Computed values

Zn2GeSi2O8 [P-1], neutral O vacancy (site 4 of 4), 26-atom cell, from the pure elements | SevenNet-0 (machine-learned potential) | E_form: 3.71 eV
Cu2GeTe3 [Fdd2, #43], neutral V_Te (site 3 of 3), 24 atoms per supercell, pure elements as reference | r2SCAN+SOC (remark: doubtful: it includes the strain energy of another functional's geometry) | E_form: 1.46 eV
Pb5Sn2Se7 [P-1, #2], neutral Pb_Se (next to 4 Pb and 2 Sn), 28 atoms per supercell, pure elements as reference | r2SCAN (remark: doubtful: it includes the strain energy of another functional's geometry) | E_form: 2.80 eV
NiIn2Te4 [I-4], neutral Ni-on-In antisite (site 1 of 2), 35-atom cell, from the pure elements | r2SCAN | E_form: 1.05 eV
ordered LaPd2Sb1.5As0.5 [P-4m2, #115], neutral V_Pd (site 2 of 3), 30 atoms per supercell, pure elements as reference | HSE06 (remark: doubtful: it includes the strain energy of another functional's geometry) | E_form: 1.62 eV
Cd6HgS5Se2 [R3m, #160], neutral V_Cd (site 6 of 6), 42 atoms per supercell, pure elements as reference | PET-MAD-S 1.6+D3(BJ) (machine-learned potential) | E_form: 4.20 eV
ZnPSeS2, neutral Se_P in a sheet, 30 atoms per supercell, pure elements as reference | LDA (remark: doubtful: it includes the strain energy of another functional's geometry) | E_form: 1.58 eV
TiAgCuAl9 [P4mm, #99], neutral V_Al (next to 8 Al, 2 Cu and 2 Ti), 24 atoms per supercell, pure elements as reference | PBEsol | E_form: 1.28 eV
NbMo5Pt2 [P-4m2, #115], neutral V_Mo (site 1 of 2), 32 atoms per supercell, pure elements as reference | r2SCAN+SOC (remark: doubtful: it includes the strain energy of another functional's geometry) | E_form: 1.69 eV
ordered Si0.5Ge0.5 [P1, #1], neutral V_Ge (site 2 of 7), 28-atom supercell, Ge-rich conditions | LDA (remark: doubtful: it includes the strain energy of another functional's geometry) | E_form: 3.02 eV
IrNi3Si4 [R3, #146], neutral V_Ir, 32 atoms per supercell, pure elements as reference | MACE-MPA-0 (machine-learned potential) | E_form: 1.73 eV
TaNi [P4/mmm, #123], neutral Ta_Ni, 32-atom supercell, Ni-rich conditions | BEEF-vdW (remark: doubtful: it includes the strain energy of another functional's geometry) | E_form: 2.10 eV
ordered BaAgAs0.5Sb0.5 [P-6m2, #187], neutral V_As, 24 atoms per supercell, pure elements as reference | r2SCAN | E_form: 3.34 eV
PtCu6Zn [P4/mmm, #123], neutral Zn_Cu (site 1 of 2), 32 atoms per supercell, pure elements as reference | HSE06 (remark: doubtful: it includes the strain energy of another functional's geometry) | E_form: -0.29 eV
MnCo5Al4 [P4/mmm], neutral Al vacancy (site 1 of 2), 40-atom cell, from the pure elements | PBEsol | E_form: 3.52 eV
CoZnO2 [Pc], neutral Co-on-Zn antisite, 32-atom cell, from the pure elements | HSE06 (remark: doubtful: it includes the strain energy of another functional's geometry) | E_form: -0.02 eV
La3Pt2NiZn3 [P-62m, #189], neutral Pt_Zn, 27 atoms per supercell, pure elements as reference | PBEsol | E_form: -0.83 eV
Li2Cd2PSb [R3m], neutral Li-on-Cd antisite (next to 6 Li, 3 P and 1 Sb), 24-atom cell, from the pure elements | r2SCAN+D4 (remark: doubtful: it includes the strain energy of another functional's geometry) | E_form: -0.58 eV
ordered ScGa2.5Al0.5 [Pbam, #55], neutral Al_i, 32 atoms per supercell, pure elements as reference | PBEsol | E_form: 2.36 eV
Li3CuCl4 [R3m, #160], neutral V_Li (site 3 of 3), 32 atoms per supercell, pure elements as reference | MACE-MPA-0 (machine-learned potential) | E_form: 2.92 eV
Zr8Ga4CN3 [P-3m1, #164], neutral V_Zr (site 1 of 4), 48 atoms per supercell, pure elements as reference | HSE06 (remark: doubtful: it includes the strain energy of another functional's geometry) | E_form: 5.72 eV
USAs [P4/nmm, #129], neutral As_S, 24 atoms per supercell, pure elements as reference | rVV10 (remark: doubtful: it includes the strain energy of another functional's geometry) | E_form: 1.78 eV
Ge6SSe3Te2 [P3m1, #156], neutral S_Se (site 2 of 3), 36 atoms per supercell, pure elements as reference | PBEsol | E_form: -0.02 eV
Fe6Ga2Al [C2/m, #12], neutral Al_Fe (next to 1 Al, 9 Fe and 4 Ga), 27 atoms per supercell, pure elements as reference | r2SCAN | E_form: 0.22 eV